DFT results

Crystal & Space group & System & Method & Calculated energy gap [eV] & observed \\
\hline
monoclinic ordered Pt$_2$Ge$_{1.5}$Si$_{1.5}$ & No. 6 & [100]–[001] shear strain: +6.75% & DFT-LDA & 0.00 & - \\
ordered ZrS$_{0.5}$Se$_{1.5}$ & - & two-dimensional structure & r²SCAN & 1.14 & - \\
monoclinic AlB$_5$N$_3$Sb$_3$ & No. 5 & - & HSE06@PBE & 1.01 & - \\
trigonal In$_5$AlP$_5$As & No. 156 & uniaxial strain ε = +2.4% along [1$\bar{1}$00] & HSE03 & 1.01 & - \\
monoclinic ordered Si$_{0.5}$Ge$_{0.5}$ & No. 8 & - & HSE & 1.13 & Si0.5Ge0.5 (alloy, amorphous): optical gap = 1.43 eV (film, hydrogenated a-Si,Ge:H, about 50 at.% Ge, magnetron sputtered, Tauc plot) \\
NiCu & Cmmm & at 12 GPa & WC & 0.00 & - \\
SnGeO4 & Cmmm & +2.4% uniaxial strain along [010] & HSE06@PBE & 2.68 & - \\
monoclinic PbGeCO$_6$ & No. 3 & - & GGA-PBEsol & 0.89 & - \\